Calculations on Ba2ThAs2Se (R-3m) with r2SCAN+rVV10 yield an energy of formation of -1.82 eV per atom.
Calculations on RhAsSe (P2_13) with r2SCAN+rVV10 yield an energy of formation of -0.68 eV per atom.
With r2SCAN+U, we obtain for TiO2-II (Pbcn) an energy of formation of -3.30 eV per atom. When TiO2 (rutile, P42/mnm) is measured, the formation enthalpy is -945 kJ/mol (298.15 K).
Calculations on Ra4Te3 (R-3m) with r2SCAN yield an energy of formation of -1.65 eV per atom.
Calculations on Pd16Se7 (I-43m) with PBEsol yield an energy of formation of -0.13 eV per atom.
Calculations on ZrMo2C3 (P6_3/mmc) with r2SCAN yield an energy of formation of -0.41 eV per atom.
With r2SCAN+rVV10, we obtain for Lu5Se6S2 (P4_332) an energy of formation of -1.98 eV per atom.
Calculations on ScRhGe (P-62m) with r2SCAN yield an energy of formation of -0.96 eV per atom.
With r2SCAN, we obtain for CaTaSbO6 (Pna21) an energy of formation of -2.67 eV per atom.
Calculations on NaCu5S3 (C2/c) with r2SCAN yield an energy of formation of -0.43 eV per atom.
With r2SCAN, we obtain for Tm6GaSb2 (P-62m) an energy of formation of -0.79 eV per atom.
With r2SCAN, we obtain for Cu15Al15TeS29 (Pm) (no spin) an energy of formation of -0.93 eV per atom.
Calculations on As3Se4 (C2/m) with r2SCAN+D4 yield an energy of formation of 0.00 eV per atom.
With r2SCAN+rVV10, we obtain for Na12Ag3GaCl16 (Im-3m) an energy of formation of -1.78 eV per atom.
With PBEsol, we obtain for Tc9Al8Ge10 (I4mm) an energy of formation of -0.44 eV per atom.
With r2SCAN, we obtain for CsPd2Pt4Si4 (I4/mmm) an energy of formation of -0.62 eV per atom.